Calculated properties

compound & symmetry & case & functional & remark & result \\
\hline
a free-standing (001) film of 8 cation layers cut from polar orthorhombic (Pca21) ZrO2 & - & polar axis c, bare, faces named by its polarization as cut & r2SCAN+rVV10 & this method missed its lab check; the film left that phase as it relaxed, and what it became depends on the search & Δd_2,3/d$_{bulk}$ (cation layers counted from the positive-polarization face) 3.9 %; Δd_3,4/d$_{bulk}$ (cation layers counted from the positive-polarization face) 3.4 %; Δd_4,5/d$_{bulk}$ (cation layers counted from the positive-polarization face) 3.3 %; Δd_5,6/d$_{bulk}$ (cation layers counted from the positive-polarization face) 3.4 % \\
hydroxylated β-Ga$_2$O$_3$(010) surface with 5.8 terminal and 5.8 bridging OH groups per nm² & - & surface O atom (bonded to Ga, and to W of the adsorbate; 0.3 Å below the adsorbate-free surface's top heavy atom) beside the adsorbed product of the step O-H* + WF6 → O-WF5* + HF, surface coverage 0.73 nm⁻² & HSE06 ΔSCF on r2SCAN+rVV10 geometries & its lab check passed, but had no case like this; the product may have lower forms & E$_B$(O 1s) (adsorbate-free surface E$_{vac}$ = 0, calibrated to one experimental line) 537.07 eV; O 1s BE shift from the substrate signal 1.31 eV \\
amorphous indium gallium zinc oxide with an atomic ratio of In:Ga:Zn = 5:1:6 & - & Zn atom (neighbours O at 1.97, 2.00 and 2.15 Å; H at 1.60 Å; nearest metal Zn at 2.77 Å; 1.6 Å from the defect) at interstitial H (charge -1; as H on metal; nearest metals Zn at 1.6 Å, Zn at 1.7 Å, In at 3.1 Å, In at 3.4 Å and Zn at 3.4 Å) & HSE06 on r2SCAN geometries & such values missed their lab check; a learned potential made the glass; usually not the lowest form at this charge; includes a lasting rearrangement of the glass; the sign means little, as η is near 1 & nuclear quadrupole coupling constant C_Q of ⁶⁷Zn -26.8 MHz; asymmetry η$_Q$ of the quadrupole coupling tensor 0.99 \\
Ru substituting for Al at the Σ5 (310)[001] symmetric tilt grain boundary in θ-CuAl2 & - & 1.1 solutes per nm² of boundary & r²SCAN & may include another fault beside the boundary & smallest distance between an ruthenium atom and any aluminum atom 2.53 Å; smallest distance between an ruthenium atom and any copper atom 2.63 Å; Bader-analysis charge state of the ruthenium solute (negative = electrons gained) -3.13 e; normal expansion relative to the clean grain boundary -0.02 Å \\
[TaO(C$_2$H$_4$NO$_2$)$_2$(OH)$_2$]⁻ anion in water & - & pentagonal bipyramidal, singlet, ligand bound by 2 amine N and 2 carboxyl O; ligand, in any protonation state: glycinate & B3LYP-D4/C-PCM with no outer waters & - & max. harmonic vib. freq. 3815 cm⁻¹ \\
interstitial H in amorphous In-Zn-O with an In/Zn atomic ratio of 2/1 & - & model 7 (168 atoms/cell), Fermi level at E$_C$, reservoir ½H$_2$ & HISS & a learned potential made the glass; the activation energy is too high, to judge by measurements & ΔE$_f$(min) + ΔE$_m$(long-range) for charge state +1 0.17 eV \\
wurtzite AlN & P6$_3$mc & Ga$_{\mathrm{Al}}$-N$_{\mathrm{i}}$ complex, charge -3, atom: N with 5 Al at 1.77 to 2.03 Å, part of the defect & PBEsol ΔSCF on r2SCAN geometries & such values missed their lab check & N 1s core-level shift relative to the perfect crystal -3.54 eV \\
aqueous conversion of [Y(C6H5O2)(H2O)6]²⁺ (dodecahedral, singlet, ligand bound by 1 phenolic O and 1 phenolic OH, protonated at coordinated phenolic O) to [Y(C6H5O2)(H2O)7]²⁺ (square antiprismatic, singlet, ligand bound by 1 phenolic O, protonated at phenolic O) & - & balanced by liquid water; ligand, in any protonation state: catecholate & LC-ωPBE-D3(BJ)/SMD//B3LYP-D4 with no outer waters & not checked against measurements & standard Gibbs free energy change at 25 °C 16.4 kJ/mol \\
Ta$_2$Si & I4/mcm & freestanding 1.6 nm (110) film, 15-atomic-layer slab, both surfaces Ta-terminated, unrelaxed spacing of 0.75 Å to the subsurface Si layer, T = 300 K, transport along [1$\bar{1}$$\bar{1}$] & PBEsol + non-self-consistent spin-orbit coupling on rescaled r2SCAN geometries & not checked against measurements & width-normalised ballistic conductance for a chemical potential shift of -0.2 eV 9.17 G₀/nm; width-normalised ballistic conductance for a chemical potential shift of -0.1 eV 9.19 G₀/nm; width-normalised ballistic conductance for a chemical potential shift of +0.1 eV 7.75 G₀/nm; width-normalised ballistic conductance for a chemical potential shift of +0.2 eV 5.83 G₀/nm \\
Zn$_2$SiO$_4$ in non-crystalline form & - & reaction Zn-O + H2 → Zn-H + H-O of one molecule with one Zn-O bond, one scissile bond of 3.36 Å picked for a low-energy TS, attacked Zn centre bearing 3 O, departing O bearing 1 Si and 2 Zn at 65°, 113° and 139° to the scissile bond & transition-state theory on r2SCAN+rVV10 & not checked against measurements; a learned potential made the glass; other bonds change too; may be several orders of magnitude too high; the search is unsure in glasses with a metal; reducing the cations instead may be far more favourable; the attacked bond doesn't fully break; a higher saddle may lie on the way; counted from a lower form of the glass; no tunnelling or back reaction & decadic logarithm of the rate in s⁻¹, normalised per bond, with the dissolved molecules in equilibrium with 1 bar of gas at 25 °C 5.9 \\
Br-exchanged β-Si$_3$N$_4$(0001) (initially 6.0 OH and 6.0 NH per nm², 4.0 OH per nm² replaced by Br) & - & reaction OH(surface) + HBr(g) → Br(surface) + H2O(g), 1.50 nm² slab cell & r2SCAN+rVV10 & not checked against measurements; the starting surface has a lower form & cumulative average reaction energy up to this coverage, starting from zero 0.33 eV; mean ΔE$_{rxn}$ from 2.0 nm⁻² up to this coverage 0.32 eV \\
pristine Cu$_2$O(111) & - & Si atom (in H8NSi3; bonded to 3 H and N) of reacted trisilylamine (split into H8NSi3 (on Cu and O) and H (on Cu)), surface coverage 0.81 nm⁻² & HSE06 ΔSCF on r2SCAN+rVV10 geometries & its lab check passed, but had no case like this; another termination may be more stable; the surface is metastable, as it has a lower form; other products may be lower & E$_B$(Si 2p3/2) (adsorbate-free surface E$_{vac}$ = 0, calibrated to one experimental line) 106.57 eV \\
a-HfO$_2$/a-Al$_2$O$_3$ stack & - & O atom (bonded to 3 Al at 1.77 to 1.92 Å; 4.6 Å from the defect's centre; 2.5 Å into the amorphous Al2O3 from the interface) at an O vacancy (charge +2; 0.1 Å into the amorphous Al2O3 from the interface) in a stack & r2SCAN ΔSCF on HSE06 geometries & atoms' shifts narrowly missed their lab check; one small model of the interface; includes a wider rearrangement of the stack; atoms move off their sites; a lower structure may be missing & O 1s binding energy shift relative to the average inside the defect-free amorphous Al$_2$O$_3$ 0.68 eV \\
Mo$_3$Si & Pm$\bar{3}$n & migration of the Ag interstitial & RPBE on r2SCAN geometries & not checked against measurements & migration barrier in all three dimensions 1.16 eV; formation energy of the highest transition state for Ag migration, referenced to bulk Ag 8.81 eV; energy of the true interstitial relative to the lowest-energy configuration, in which it occupies a host site 0.06 eV; interstitial migration energy E$_m$ along a path that never takes a substitutional site 1.26 eV \\
La$_2$O$_3$ in non-crystalline form & - & reaction La-O + NH3 → La-NH2 + H-O of one molecule with one La-O bond, TS, typical 2.34 Å La–O bond with attacked La (7 O) and leaving O (4 La, angles to the bond 96°, 102°, 102°) & r2SCAN+rVV10 & a learned potential made the glass; other bonds change too; the attacked bond doesn't fully break; a higher saddle may lie on the way & q$_{Bader}$(attacked La) 2.06 e; Bader charge of the leaving oxygen -1.35 e; net atomic charge of the molecule's N from Bader analysis -1.32 e; Bader charge of the transferred hydrogen 0.51 e \\
C on Si's site with added H near the interface of SiO2 on the polar faces of 4H-SiC & - & 6.4 Å into the 4H-SiC from interface 2, the C face, (000-1), of 4H-SiC against SiO2 & HSE06 & one site in one model & total spin magnetic moment (q = -1) 0.00 μB \\
bixbyite In2O3 & Ia-3 & Al on In's site next to Zn on In's site, charge 0, spin 1/2, on the In site with 6 O at a mean 2.18 Å and the In site with 6 O at a mean 2.19 Å, about C1 symmetry, nucleus: O with 1 Al at 1.91 Å and 2 In at 2.21 to 2.23 Å, 2.61 Å from the atom with the most spin & HSE06 & a lower, rearranged state exists & p-projected spin magnetization within the atom's PAW sphere 0.096 electrons \\
wurtzite GaN & P63mc & Sc on Ga's site next to interstitial N, charge -1, C1 symmetry, local vibrational mode: the 3rd highest of 5 & r²SCAN & the structure may be metastable in r2SCAN; may lie within the host's longitudinal optical band & ν$_{harm}$(¹⁵N) − ν$_{harm}$(¹⁴N) for isotopic substitution of the defect N -3.8 cm⁻¹; ¹⁴N → ¹⁵N isotope shift of the harmonic frequency for an N atom 1.45 Å from the defect N atom -12.7 cm⁻¹ \\
Si-I & - & Bi$_{\mathrm{Si}}$-Si$_{\mathrm{i}}$ complex, net magnetization 0 μB (q = +1), 1 μB (q = 0), metastable geometry for q = +1 & DD-r2SCAN + one-dimensional multiphonon theory with HSE06 coupling & it has rearranged away from the named sites; other routes probably dominate; such values missed their lab check badly, and real capture can be far faster & direct multiphonon-emission cross section for valence-band hole capture at room temperature, q = 0 1.2e-23 cm² \\
polar Pca2₁ phase of ZrO$_2$ with 6.25 cat.% Tm and compensating vacancies on 1.56% of O sites & - & fully relaxed, one Zr$_{30}$Tm$_2$O$_{63}$ SQS, lowest unconstrained polarization switching pathway found for 32 f.u. & r2SCAN+rVV10 & not checked against measurements & ferroelectric switching barrier 26.8 meV per formula unit \\
ZrC & Fm$\bar{3}$m & Y in solid solution, chemical potentials bounded by the elemental phases or spontaneous vacancy formation, competing compounds not considered & PBEsol on r2SCAN geometries & the same calculation in r2SCAN missed its lab check; this route is in doubt & equilibrium activation energy Q for diffusion via Zr vacancies in the Zr-rich limit, measured from its lowest-energy site 11.73 eV; Q (V_Zr mechanism, equilibrium, C-rich, from the most stable site) 10.76 eV \\
additional ruthenium atom in the amorphous ZrSiO$_4$ matrix & - & mean over the most stable site of each cell & PBEsol on r2SCAN geometries & not checked against measurements; a learned potential made the glass; this method may prefer other sites & charge-state transition level (3+/4+) referenced to the VBM 0.84 eV \\
F-covered HfN(100) at a coverage of 1.2 F atoms/nm², starting from the clean surface & - & reaction HF(g) → F(surface) + 1/2 H2(g), 0.81 nm² slab cell & r2SCAN+rVV10 & not checked against measurements & cumulative average reaction energy up to this coverage, starting from zero -2.75 eV \\
gas-phase dissociative electron attachment e⁻ + TaMeCl4 → TaMeCl3 + Cl⁻ & - & - & CCSD(T)//ωB97X-D3(BJ) & not checked against measurements & 0 K thermochemical limit for the reaction 0.32 eV \\
reaction IrCp(CO)* → Ir(Cp)* + CO* on Ir(100) & - & - & r2SCAN+rVV10//rev-vdW-DF2 & the same calculation in rev-vdW-DF2 missed its lab check; an adsorbate's ring lies on the surface, and has nearly left its metal; an earlier saddle may be higher & activation energy (E$_a$) relative to the adsorbed reactant state 0.35 eV \\
Cr adatom on freestanding 1H-MoS$_2$ (monolayer, ε = 4% biaxial tension) with one S vacancy on each side, nearest to each other & - & at its adsorption site & r2SCAN+rVV10 & - & Bader effective charge of Cr, positive for electron loss 0.70 e; μ_Cr (Hirshfeld) 4.15 μB; total spin magnetic moment 4 μB; shortest Cr–Mo distance d$_{min}$ 2.69 Å \\
a 6-atom Au cluster on monolayer 1T-PtSe2 & - & lowest form found, unreacted with the surface & GGA-PBEsol & the same calculation in r2SCAN+rVV10 missed its lab check & binding energy per atom relative to isolated adatoms (positive = bound) 0.95 eV; energy cost of splitting off one atom as an isolated adatom 1.50 eV; formation energy per metal atom (reference: bulk metal) 1.09 eV; mean adsorption energy per atom relative to free atoms (positive = exothermic) 2.64 eV; energy to split into supported clusters of 4 and 2 atoms 1.98 eV; energy to split into supported clusters of 3 and 3 atoms 1.83 eV \\
amorphous indium gallium zinc oxide with an atomic ratio of In:Ga:Zn = 1:3:6 & - & In atom (bonded to 6 O at 2.05 to 2.60 Å), undefected host, quenched structure no. 5 & HSE06 on r2SCAN geometries & such values missed their lab check, which had only other elements; a learned potential made the glass & C_Q(¹¹⁵In) -353 MHz \\
zinc-blende Si$_{0.5}$Ge$_{0.5}$ & - & P$_{\mathrm{Ge}}$-O$_{\mathrm{i}}$ complex, an ordered alloy, charge 0, spin 1/2, about Cs symmetry, nucleus: O with 1 P at 1.59 Å and 1 Si at 1.64 Å, part of the defect, 1.59 Å from the atom with the most spin & HSE06 & this charge is never the stable one; probably depends on the cell's size; sensitive to the k-mesh & isotropic ¹⁷O hyperfine constant A$_{iso}$ -34.4 MHz; anisotropic ¹⁷O hyperfine coupling constant b (A∥ = a + 2b) -0.16 MHz; ¹⁷O quadrupole coupling constant -7.96 MHz; asymmetry of the EFG tensor 0.07; N↑ − N↓ in the atom's Voronoi cell 0.027 electrons; PAW-sphere s spin population of the atom 0.003 electrons \\
Si monovacancy near the interface between SiO$_2$ and Si(111) & - & in Si, d = 1.9 Å from interface 1, site CN = 4 (Si), E$_F$ − E$_V$(Si) = 0, referenced to Si & HSE06 & one site in one model; not checked against measurements & E$_{form}$(q = +2) 3.27 eV; E$_{form}$(q = +1) 3.15 eV \\
CH$_2$CHC* → CHCHC* + H* on the Al-terminated D0₂₃ ZrAl$_3$(110) surface & - & - & harmonic transition-state theory on optB88-vdW//rev-vdW-DF2 & the same calculation in rev-vdW-DF2 missed its lab check on barriers & lg(k$_{fwd}$/s⁻¹) at 200 °C -0.1; lg(k$_{fwd}$/s⁻¹) at 300 °C 2.2; lg(k$_{fwd}$/s⁻¹) at 400 °C 3.8; common logarithm of the rate constant of the back reaction in s⁻¹ per site, at 300 °C and unit coverages 2.0 \\
amorphous In-Ga mixed oxide with a molar In-to-Ga ratio of 2:1 & - & O atom (neighbours Ga at 1.93 Å (which has 6 O), Ga at 2.02 Å (5 O), In at 2.22 Å (6 O), In at 2.23 Å (6 O); 3.0 Å from the defect) at an O vacancy (charge +2; the missing O was bonded to 2 In and 1 Ga; nearest metals Ga at 2.0 Å, In at 2.2 Å, In at 2.6 Å, In at 3.0 Å and Ga at 3.4 Å) & LAK ΔSCF on r2SCAN geometries & not checked against measurements; a learned potential made the glass; without the cell's charged background, about 0.2 eV higher per unit of positive charge & core-electron binding energy shift ΔCEBE of O 1s from the O mean in the defect-free film -0.06 eV \\